Calculated properties

Formula & Symmetry & Method & Heat of formation [eV per atom] \\
\hline
Y2Te2S & R-3m & PBE+D3(BJ) & -1.59 \\
ScPbPCl$_{2}$ & P-6m2, #187 & DFT-LDA & -0.76 \\